Computed values

- otherwise H-covered Si (001)-2×1 surface with −3.0% in-plane lattice strain, reaction Cl* + H* → HCl(g) (recombinative desorption) at the two atoms of one dimer (Si-Cl and Si-H), 2.22 nm² cell: transition-state theory on ωB97M-V//r2SCAN+rVV10 (remark: r2SCAN+rVV10 missed its lab check on barriers; the products lie above the transition state; the saddle may be that of another motion) common logarithm of the reaction rate constant over the barrier (s⁻¹) at T = 400 °C -6.2, common logarithm of the reaction rate constant over the barrier (s⁻¹) at T = 600 °C -1.4, common logarithm of the reaction rate constant over the barrier (s⁻¹) at T = 800 °C 1.6, common logarithm of the reaction rate constant over the barrier (s⁻¹) at T = 1000 °C 3.7
- amorphous SiO2 with 4.1 OH per nm², reaction O-H* + O-Si(nPr)Cl2* → (O)2Si(nPr)Cl* + HCl (later ligand exchange; following O-H* + Si(nPr)Cl3 → O-Si(nPr)Cl2* + HCl; the grafted Si is bonded to one O of the surface), 1.45 nm² cell: transition-state theory on ωB97M-V//r2SCAN+rVV10 with a CCSD(T) cluster correction (remark: r2SCAN+rVV10 missed its lab check on barriers; a higher saddle may lie on the way; one patch of a glass that a learned potential made) common logarithm of the reaction rate constant over the barrier (s⁻¹) at T = 100 °C -7.2, common logarithm of the reaction rate constant over the barrier (s⁻¹) at T = 200 °C -3.2, common logarithm of the reaction rate constant over the barrier (s⁻¹) at T = 300 °C -0.7, common logarithm of the reaction rate constant over the barrier (s⁻¹) at T = 400 °C 1.1